Q: What does r2SCAN+rVV10 give for CuSbTe2 [Pnma, No. 62] (at 300 K)?
A: The lattice thermal conductivity within one 100 nm grain (a) is 0.94 W/(m K), the lattice thermal conductivity within one 100 nm grain (b) is 1.5 W/(m K) and the lattice thermal conductivity within one 100 nm grain (c) is 0.58 W/(m K).

Task: estimate the r²SCAN result for SrP2 [P2_1/c, No. 14] (at 300 K).
Answer: lattice thermal conductivity within one 100 nm grain (a) 1.2 W/(m K), lattice thermal conductivity within one 100 nm grain (b) 0.92 W/(m K) and lattice thermal conductivity within one 100 nm grain (c) 1.1 W/(m K)

Task: estimate the r2SCAN+U result for SnFe2LaO6 [P1, No. 1] (at 300 K).
Answer: lattice thermal conductivity within one 100 nm grain (a) 3.0 W/(m K), lattice thermal conductivity within one 100 nm grain (b) 2.8 W/(m K) and lattice thermal conductivity within one 100 nm grain (c) 2.5 W/(m K)

Q: What does r2SCAN+U give for PtMnGeO6 [P-31c, No. 163] (at 600 K)?
A: The lattice thermal conductivity within one 100 nm grain (a) is 5.5 W/(m K), the lattice thermal conductivity within one 100 nm grain (b) is 5.5 W/(m K) and the lattice thermal conductivity within one 100 nm grain (c) is 4.6 W/(m K).

Q: What does r²SCAN give for VInO4 [Pnc2, No. 30] (at 600 K)?
A: The lattice thermal conductivity within one 100 nm grain (a) is 3.3 W/(m K), the lattice thermal conductivity within one 100 nm grain (b) is 2.4 W/(m K) and the lattice thermal conductivity within one 100 nm grain (c) is 1.8 W/(m K).

Q: What does r2SCAN+rVV10 give for Ca3AsP [P2_1/c, No. 14] (at 300 K)?
A: The lattice thermal conductivity within one 100 nm grain (a) is 1.8 W/(m K), the lattice thermal conductivity within one 100 nm grain (b) is 1.5 W/(m K) and the lattice thermal conductivity within one 100 nm grain (c) is 2.0 W/(m K).

Task: estimate the r2SCAN+rVV10 result for beta-HfNI (at 300 K).
Answer: lattice thermal conductivity within one 100 nm grain (a) 12 W/(m K), lattice thermal conductivity within one 100 nm grain (b) 12 W/(m K) and lattice thermal conductivity within one 100 nm grain (c) 0.53 W/(m K)

Task: estimate the r2SCAN+rVV10 result for ThCaCs2Te4 [P2/m, No. 10] (at 300 K).
Answer: lattice thermal conductivity within one 100 nm grain (a) 0.98 W/(m K), lattice thermal conductivity within one 100 nm grain (b) 1.3 W/(m K) and lattice thermal conductivity within one 100 nm grain (c) 1.1 W/(m K)

Task: estimate the r²SCAN result for VN [I4_1md, No. 109] (at 600 K).
Answer: lattice thermal conductivity within one 100 nm grain (a) 42 W/(m K), lattice thermal conductivity within one 100 nm grain (b) 42 W/(m K) and lattice thermal conductivity within one 100 nm grain (c) 28 W/(m K)

Task: estimate the r²SCAN result for InGaTeO6 [P-31c] (at 600 K).
Answer: lattice thermal conductivity within one 100 nm grain (a) 4.8 W/(m K), lattice thermal conductivity within one 100 nm grain (b) 4.8 W/(m K) and lattice thermal conductivity within one 100 nm grain (c) 4.4 W/(m K)

Q: What does r²SCAN give for TaGaO4 [C2/m, No. 12] (at 300 K)?
A: The lattice thermal conductivity within one 100 nm grain (a) is 3.4 W/(m K), the lattice thermal conductivity within one 100 nm grain (b) is 5.8 W/(m K) and the lattice thermal conductivity within one 100 nm grain (c) is 4.3 W/(m K).

Q: What does r²SCAN give for Ba7TiB6O18 [R-3, No. 148] (at 600 K)?
A: The lattice thermal conductivity within one 100 nm grain (a) is 0.75 W/(m K), the lattice thermal conductivity within one 100 nm grain (b) is 0.75 W/(m K) and the lattice thermal conductivity within one 100 nm grain (c) is 0.84 W/(m K).

Task: estimate the r²SCAN result for STAS (TaAl3Sr3Si2O14) (at 300 K).
Answer: lattice thermal conductivity within one 100 nm grain (a) 1.9 W/(m K), lattice thermal conductivity within one 100 nm grain (b) 1.9 W/(m K) and lattice thermal conductivity within one 100 nm grain (c) 3.0 W/(m K)

Task: estimate the r2SCAN+U+rVV10 result for VOBr [Pmmn, No. 59] (at 300 K).
Answer: lattice thermal conductivity within one 100 nm grain (a) 10 W/(m K), lattice thermal conductivity within one 100 nm grain (b) 10 W/(m K) and lattice thermal conductivity within one 100 nm grain (c) 0.59 W/(m K)

Task: estimate the r2SCAN+U result for MoPO4F [C2/m, No. 12] (at 600 K).
Answer: lattice thermal conductivity within one 100 nm grain (a) 1.9 W/(m K), lattice thermal conductivity within one 100 nm grain (b) 3.2 W/(m K) and lattice thermal conductivity within one 100 nm grain (c) 1.8 W/(m K)

Q: What does r2SCAN+U give for Co5Sr6O15 [C2, No. 5] (at 600 K)?
A: The lattice thermal conductivity within one 100 nm grain (a) is 2.4 W/(m K), the lattice thermal conductivity within one 100 nm grain (b) is 1.1 W/(m K) and the lattice thermal conductivity within one 100 nm grain (c) is 1.8 W/(m K).